With r2SCAN+rVV10 shifted to the HSE06 gap, we obtain for NpInLiBr6 in P-31c, No. 163 a refractive index at long wavelengths of 2.13, an electronic permittivity of 4.55, a refractive index at 589 nm of 1.60, a birefringence at long wavelengths of 0.029, a birefringence at 589 nm of 0.130 and an onset of direct absorption at 1 per μm of 1.59 eV.